3C-silicon carbide, Ag substitutional on Si (Ag_Si), neutral charge state, spin moment 3 μ_B, defect density 1×10²⁰ cm⁻³
functional: PBEsol (partly with r2SCAN force constants) + T-matrix and Boltzmann transport
remark: the same calculation in r2SCAN missed its lab check; leaves out scattering by the defect's spin or reorientation; may not be converged in the phonon mesh; from a small supercell, whose images affect the defect strongly
lattice thermal conductivity κ_L at 300 K in the mass-only approximation for defect scattering: 202 W m-1 K-1
lattice thermal conductivity at 300 K with defect scattering from force-constant changes only: 273 W m-1 K-1

wurtzite aluminum nitride (No. 186), Cr substitutional on Al (Cr_Al), 1 × 10^20 defects per cm^3, each with charge +1 and 2 unpaired electrons, no scattering by free carriers, mean over crystal directions
functional: HSE06 (partly with r2SCAN force constants) + T-matrix and Boltzmann transport
remark: the same calculation in r2SCAN missed its lab check on dopants that give free carriers; the defect's scattering is probably a little low; leaves out scattering by the defect's spin or reorientation
lattice thermal conductivity at 300 K with defect scattering from force-constant changes only: 293 W m-1 K-1

α-alumina, Pt substitutional on Al (Pt_Al), charge state +1, free-carrier scattering neglected, directionally averaged
functional: r2SCAN + T-matrix and Boltzmann transport
remark: this method missed its lab check on dopants that give free carriers; the defect's scattering is probably a little low
lattice thermal conductivity at 300 K for a defect concentration of 1 × 10¹⁷ cm⁻³: 39.5 W m-1 K-1
phonon thermal conductivity at 300 K and a defect density of 1 × 10¹⁸ cm⁻³: 39.2 W m-1 K-1
κ_ph (T = 300 K, n_def = 1 × 10¹⁹ cm⁻³): 36.5 W m-1 K-1
lattice contribution to the thermal conductivity at 300 K with 1 × 10²⁰ defects per cm³: 25.7 W m-1 K-1
κ_L at 300 K with 1 × 10²¹ defects/cm³: 10.9 W m-1 K-1

ZnInGaO4 (indium gallium zinc oxide) (No. 160), Si substitutional on Ga (Si_Ga), ordered approximant, 1e20 defects/cc, each with charge +1, excl. free-carrier scattering, directional avg.
functional: PBEsol (partly with r2SCAN force constants) + T-matrix and Boltzmann transport
remark: the same calculation in r2SCAN missed its lab check on dopants that give free carriers; the defect's scattering is probably a little low; the real, disordered material conducts heat much less well
κ_L (300 K, boundary MFP 20 nm): 5.13 W m-1 K-1
κ_L (300 K, boundary MFP 100 nm): 9.17 W m-1 K-1
κ_L (300 K, boundary MFP 1000 nm): 15.7 W m-1 K-1

β-Si3N4 (P63/m), As on N's site, 6h N site, charge +2, As relaxed off the site, like an interstitial beside a vacancy, no free-carrier scattering, averaged over directions
functional: PBEsol (partly with r2SCAN force constants) + T-matrix and Boltzmann transport
remark: the same calculation in r2SCAN missed its lab check on dopants that give free carriers; the defect's scattering is probably a little low; rough, as it's largely extrapolated to long waves; this method makes the pure crystal's conductivity far too high
κ_L at 300 K with 1 × 10²¹ defects/cm³: 15.4 W m-1 K-1

wurtzite ZnO (P63mc), N on O's site, charge -1, no free-carrier scattering, 1e20 defects/cm³, averaged over directions
functional: HSE06 (partly with r2SCAN force constants) + T-matrix and Boltzmann transport
remark: the same calculation in r2SCAN missed its lab check on dopants that give free carriers; the defect's scattering is probably a little low
lattice thermal conductivity at 300 K with defect scattering from force-constant changes only: 51.0 W m-1 K-1

C (carbon) (No. 227), substitutional Ce (Ce_C), [defect] = 1×10²⁰ cm⁻³, q = +2, ignoring scattering from mobile carriers
functional: r2SCAN + T-matrix and Boltzmann transport
remark: this method missed its lab check on dopants that give free carriers
κ_L (300 K, boundary MFP 20 nm): 57.2 W m-1 K-1
κ_L (300 K, boundary MFP 100 nm): 138 W m-1 K-1
κ_L (300 K, boundary MFP 1000 nm): 228 W m-1 K-1

wurtzite gallium nitride (No. 186), Hg substitutional on Ga (Hg_Ga), [defect] = 1×10²⁰ cm⁻³, q = -1, ignoring scattering from mobile carriers
functional: PBEsol (partly with r2SCAN force constants) + T-matrix and Boltzmann transport
remark: the same calculation in r2SCAN missed its lab check on dopants that give free carriers; the defect's scattering is probably a little low; from a small supercell, whose images affect the defect strongly
phonon thermal conductivity normal to the c-axis at 300 K: 89.1 W m-1 K-1
lattice thermal conductivity along the c axis at 300 K: 87.4 W m-1 K-1